An O atom (bonded to 3 Ga; 3.94 Å from the defect) at an O vacancy holding two H (charge 0; as two H on metals; the missing O was bonded to 3 Ga; nearest metals Ga at 1.7 Å, Ga at 1.9 Å, Ga at 2.0 Å, Ga at 3.2 Å and Zn at 3.2 Å) in amorphous Ga-Zn oxide (Ga:Zn = 5:1) was studied in r2SCAN meta-GGA (remark: such values missed their lab check; a learned potential made the glass; includes a lasting rearrangement of the glass), where its ¹⁷O quadrupole coupling constant (C_Q) equals 4.72 MHz and its electric-field-gradient (EFG) asymmetry η equals 0.71.

An O atom (bonded to 2 Ga and 1 Zn; 2.89 Å from the defect) at interstitial H (charge -1; as a hydroxyl; nearest metals Ga at 2.4 Å, Zn at 2.5 Å, Zn at 2.5 Å, Zn at 2.7 Å and Zn at 2.7 Å) in non-crystalline Ga-Zn oxide of metal composition Ga:Zn = 1:2 was studied in HSE06 on r2SCAN geometries (remark: such values missed their lab check; a learned potential made the glass; metals trap two of the electrons, and in HSE06 such forms are almost never as stable as charge +1; includes a lasting rearrangement of the glass), where its ¹⁷O quadrupole coupling constant (C_Q) equals 2.66 MHz.

Within r2SCAN meta-GGA, Al on Ga's site with added H near the interface of amorphous SiO2 on β-Ga2O3(-201) (β-Ga2O3, d = 2.5 Å from interface 1) (remark: one site in one model; includes a wider rearrangement of the stack; not checked against measurements) is found to have a binding energy (positive if bound) relative to interstitial H 5.2 Å into the β-Ga2O3 (Fermi level at the VBM of β-Ga2O3) of -0.25 eV.

the SiH2(SiH3)-H cluster (silicon model) with its Si-H bond oxidized by H2O2 and F⁻ in aqueous solution (3 extra waters included explicitly, relative to the preassociated etchant at 1 M, multistep oxidation path) was studied in ωB97M-V/SMD//B3LYP-D4 (remark: this method missed its lab check), where its reactant complex (RC) electronic energy relative to infinitely separated reactants equals -18.9 kJ mol⁻¹, its electronic energy of transition state 1 (silicon–fluorine bond formation) referenced to the infinitely separated reactants equals 13.4 kJ mol⁻¹, its E_el(adduct intermediate) − E_el(separated reactants) equals 8.2 kJ mol⁻¹, its TS2 electronic energy relative to the reactant asymptote, concerted H-O formation, Si-H and O-O cleavage with H transfer equals 90.9 kJ mol⁻¹ and its electronic energy change from the isolated reactants to the product complex equals -446.5 kJ mol⁻¹.

Within r2SCAN meta-GGA, a Zn atom (with a share of the trapped electrons; neighbours O at 1.95, 2.04 and 2.06 Å; nearest metal Zn at 2.46 Å; 1.81 Å from the defect) at an O vacancy (charge 0; the missing O was bonded to 4 Zn; nearest metals Zn at 1.7 Å, Zn at 1.7 Å, Zn at 1.8 Å, Zn at 2.4 Å and Zn at 3.2 Å) in non-crystalline In-Zn oxide of metal composition In:Zn = 1:5 (remark: such values missed their lab check; a learned potential made the glass) is found to have a ⁶⁷Zn C_Q of 16.5 MHz and an electric-field-gradient (EFG) asymmetry η of 0.78.

The F_S–H_i center in 2H-MoS2 (2H polytype, lattice fixed to experiment, defect charge -1, point group Cs) was studied in DFT (PBEsol), where its ⟨d(H–Mo)⟩ over 2 Mo neighbors of the defect H equals 1.863 Å and its F–H bond length at the defect equals 1.845 Å.

substitutional Sb on Si sites at the MoSi2(110)/TaN(0001) interface (tetragonal MoSi2, Ta-terminated WC-type TaN) (A = 0.71 nm² per solute, coincidence lattice of 4:9 surface meshes, azimuthal rotation 0.1°, TaN strained by 2.8% and 2.5%) was studied in DFT (PBEsol) (remark: the same calculation in r2SCAN missed its lab check; an idealized interface, with no sites tried inside the TaN; the conductor would break within itself first), where its free-surface minus interface segregation energy per solute atom (Rice-Wang, negative = embrittling), with the solute on the TaN fracture surface equals -2.75 eV.

An In atom (bonded to 6 O; 3.64 Å from the defect) at interstitial H (charge -1; as H on metal; nearest metals In at 1.8 Å, Ga at 2.9 Å, Ga at 3.0 Å, Ga at 3.2 Å and Ga at 3.3 Å) in non-crystalline In-Ga oxide of metal composition In:Ga = 1:1 was studied in LAK on r2SCAN geometries (remark: such values missed their lab check, which had only other elements; a learned potential made the glass; usually not the lowest form at this charge), where its ¹¹⁵In NQCC (C_Q) equals 178 MHz.

An O atom (bonded to 3 Ga; 3.18 Å from the defect) at an O vacancy (charge +2; the missing O was bonded to 3 Ga; nearest metals Ga at 1.6 Å, Ga at 2.1 Å, Ga at 2.2 Å, Ga at 3.1 Å and Ga at 3.3 Å) in Ga2O3 in the amorphous state was studied in LAK on r2SCAN geometries (remark: such values missed their lab check; a learned potential made the glass; includes a lasting rearrangement of the glass), where its ¹⁷O quadrupole coupling constant (C_Q) equals 3.56 MHz.

An O atom (of a hydroxyl; neighbours Zn at 2.02 Å (which has 4 O), In at 2.19 Å (6 O), In at 2.35 Å (6 O); H at 0.990 Å; 0.99 Å from the defect) at interstitial H (charge +1; as a hydroxyl; nearest metals Zn at 2.3 Å, In at 2.6 Å, In at 2.6 Å, In at 2.6 Å and In at 3.0 Å) in amorphous In-Ga-Zn oxide (In:Ga:Zn = 3:1:1) was studied in r2SCAN with half a core hole (remark: such values missed their lab check; a learned potential made the glass; the structure isn't a minimum in HSE06; includes a lasting rearrangement of the glass), where its chemical shift of the O K absorption edge onset vs. the same atom with the defect absent equals 2.19 eV and its O K-edge XAS centroid shift vs. the same atom in the defect-free structure equals 1.66 eV.

Within B3LYP-D4/C-PCM with no outer waters, [Ce(C2H5NO2)2(OH)2(H2O)4]²⁺(aq) (dodecahedral, singlet, ligand bound by 2 carboxyl O, protonated at amine N ×2; ligand, in any protonation state: glycinate) is found to have a max. harmonic vib. freq. of 3824 1/cm.

interstitial O in amorphous InGaZnO4 (cooling rate of 3 × 10¹² K/s) (at a site where it rests at charge 0 as a peroxide ion, with O bonded to Ga at 2.01 Å, In at 2.19 Å, In at 2.30 Å, and O bonded to Zn at 1.96 Å, In at 2.42 Å) was studied in r2SCAN meta-GGA (remark: a learned potential made the glass; not checked against measurements, and a related check on crystals missed; the RPA puts such levels lower in energy; one site in one model), where its charge-state transition level (0/−2) under the CBM equals 0.79 eV.

Within RPBE//rev-vdW-DF2, Si3H8* dissociating into SiH3SiH2* and SiH3* on Si-terminated RhSi (MnP type) (011) (indexed with b < a < c) precovered with 12.6 Si per square nanometre (lateral cell area: 1.58 nm²) (remark: the search may have missed a lower arrangement of the layer) is found to have a reverse activation barrier from the separately adsorbed products of 1.97 eV and a transition-state energy relative to the gas-phase reactant of 1.30 eV.

Within harmonic transition-state theory on optB88-vdW//rev-vdW-DF2, the reaction CH3OH* → CH2OH* + H* on Mo(321) precovered with 1.8 acac per nm² (1.67 nm² cell, acac: acetylacetonate) (remark: the same calculation in rev-vdW-DF2 missed its lab check on clean surfaces' barriers; the layer has a lower arrangement that the search missed) is found to have a 200 °C forward rate constant, log10(k/s⁻¹) of 5.4, a 300 °C forward rate constant, log10(k/s⁻¹) of 6.6, a 400 °C forward rate constant, log10(k/s⁻¹) of 7.5 and a log10 of the reverse reaction rate per site in s⁻¹ at unit coverages and 300 °C of 2.3.

The reaction Si-CH3 + H2S → Si-SH + CH4 of one molecule with one Si-CH3 bond in porous organosilicate glass (SiCOH) with a CH3:Si ratio of 2:3 (Si27C18O45H54 model) (at one 1.84 Å bond picked as typical, with the attacked Si bonded to O at 1.62, O at 1.62, O at 1.64 and C at 1.84 Å, and the leaving C to H at 1.09, H at 1.09, H at 1.09 and Si at 1.84 Å at angles of 111°, 111° and 111° to the bond, with the molecule beside it, before it reacts) was studied in r2SCAN+rVV10 (remark: the glass is a bond-switching model), where its internuclear distance r between the attacked silicon and the leaving carbon equals 1.83 Å, its Si–S_mol distance at the attacked Si equals 4.19 Å, its r(S_mol···H_transferred) equals 1.34 Å and its distance d(C–H) between the leaving and transferred atoms equals 4.14 Å.

Within optB88-vdW on rev-vdW-DF2 geometries, an ordered monolayer of the carboxylic acid C5H10O2 (R-COOH → RCOO* + ½ H2, R = butyl) on (111) face of bare palladium (coverage 4.36 molecules nm⁻², 2 per surface cell) (remark: this kind of calculation missed its lab check; r2SCAN+rVV10's magnetism here may be an artefact; such changes were mostly too negative; noisy by about 0.05 eV) is found to have a ΔΦ of -1.19 eV.